Within DFT (r2SCAN), an added Au atom in titanium diboride (#191) (occupying a B site after displacing its B atom) is found to have a net Bader charge of gold of -1.43 e, an Au magnetic moment of 0 Bohr magnetons, a V_rel of 27.5 Å3, a nearest Au–B separation of 2.01 Å and a nearest Au–Ti separation of 2.51 Å.
Within DFT (r2SCAN), an added Au atom in HfC (Fm-3m) (having taken the site of one C, which it pushed off) is found to have a net Bader charge of gold of -1.04 e, an Au magnetic moment of 0 Bohr magnetons, a V_rel of 28.7 Å3, a nearest Au–Hf separation of 2.56 Å and a nearest Au–C separation of 2.60 Å.